Task: estimate the DFT (PBEsol) result for monoclinic palladium(II) diphosphate (space group C2/m).
Answer: E<sub>form</sub> -1.5 eV atom⁻¹

Task: estimate the r2SCAN meta-GGA result for NaBeAlF6 (space group P-31c).
Answer: E<sub>form</sub> -3.5 eV atom⁻¹

Task: estimate the r2SCAN meta-GGA result for monoclinic yttrium oxytungstate (space group C2/m).
Answer: E<sub>form</sub> -3.2 eV atom⁻¹
Measurements on Y2WO6 (P2/c) find a formation enthalpy of -2929 kJ/mol.

Q: What does r2SCANh give for cubic Sr<sub>2</sub>CaWO<sub>6</sub>?
A: The E<sub>form</sub> is -3.0 eV atom⁻¹.